DFT results

PBEsol predicts that Sr2ScNbO6 in Amm2, #38 has a longest distance from O to its first shell of neighbours of 2.155 Å. PBE gives tantalum pentoxide in Pmmn, #59 a longest distance from O to its first shell of neighbours of 2.221 Å.